When Mg2AgAu (P4/mmm) is calculated with PET-MAD-S 1.6 (machine-learned potential), the Voigt–Reuss–Hill shear modulus is 30.67 GPa, the Hill Young's modulus EH is 81.35 GPa, the Poisson's ratio from the Hill-averaged bulk and shear moduli is 0.326, the longitudinal acoustic velocity (polycrystalline average) is 3.778 km/s, the transverse wave speed cT in a polycrystalline solid is 1.920 km/s and the Debye characteristic temperature from elastic data is 246.1 K.

When Ni₃FePd₅Co₃ (P31m, No. 157) is calculated with EAM (force field), the Voigt–Reuss–Hill shear modulus is 47.98 GPa, the Hill Young's modulus EH is 130.8 GPa, the highest Gamma-point phonon wavenumber of the calculated cell is 260.6 1/cm and the E_mix (ref. NiFe₂Co and NiPd₂Co, both P-6m2) is -9.449 meV atom⁻¹.

When Ga4AlP5 (Imm2) is calculated with PBE, the Voigt–Reuss–Hill shear modulus is 50.29 GPa, the Hill Young's modulus EH is 124.2 GPa, the Poisson's ratio from the Hill-averaged bulk and shear moduli is 0.235 and the Vickers hardness (empirical model) is 7.594 GPa.

When MgCd₂Hg₂S₂Te₃ (Cm, No. 8) is calculated with SevenNet-0 (machine-learned potential), the Voigt–Reuss–Hill shear modulus is 10.94 GPa, the Hill Young's modulus EH is 29.80 GPa, the highest Gamma-point phonon wavenumber of the calculated cell is 285.0 1/cm and the E_mix (ref. Cd₃Hg₂S₂Te₃ and Mg₃Hg₂S₂Te₃, both Cm) is -20.13 meV atom⁻¹.

When W₃MoSe₃S₃Te₂ (Pm, No. 6) is calculated with PET-OMat-S+D3(BJ) (machine-learned potential), the Voigt–Reuss–Hill shear modulus is 32.57 GPa, the Hill Young's modulus EH is 81.21 GPa, the highest Gamma-point phonon wavenumber of the calculated cell is 420.0 1/cm, the E_mix (ref. W₃MoS₆Te₂ and W₃MoSe₆Te₂, both Pm) is 12.34 meV atom⁻¹ and the Poisson's ratio from the Hill-averaged bulk and shear moduli is 0.247.

We ran optB88-vdW on zinc-blende tin monocarbide and found that its Voigt–Reuss–Hill shear modulus is 90.37 GPa, its Hill Young's modulus EH is 214.9 GPa, its elastic tensor component C11 is 194.5 GPa, its elastic tensor component C12 is 75.50 GPa, its elastic tensor component C44 is 119.6 GPa and its highest Gamma-point phonon wavenumber of the calculated cell is 610.3 1/cm.

We ran PET-OMat-S (machine-learned potential) on Sc₃Al₂InN₆ (Cm, No. 8) and found that its Voigt–Reuss–Hill shear modulus is 128.1 GPa, its Hill Young's modulus EH is 314.9 GPa, its highest Gamma-point phonon wavenumber of the calculated cell is 702.0 1/cm, its E_mix (ref. ScInN₂ and ScAlN₂, both C2/m) is 27.80 meV atom⁻¹, its Poisson's ratio from the Hill-averaged bulk and shear moduli is 0.229 and its longitudinal acoustic velocity (polycrystalline average) is 8.584 km/s.

When MgAg₂ (Immm, No. 71) is calculated with PET-OMAD-S (machine-learned potential), the Voigt–Reuss–Hill shear modulus is 25.23 GPa, the Hill Young's modulus EH is 68.65 GPa, the Poisson's ratio from the Hill-averaged bulk and shear moduli is 0.360, the longitudinal acoustic velocity (polycrystalline average) is 3.866 km/s, the transverse wave speed cT in a polycrystalline solid is 1.807 km/s and the Debye characteristic temperature from elastic data is 234.7 K.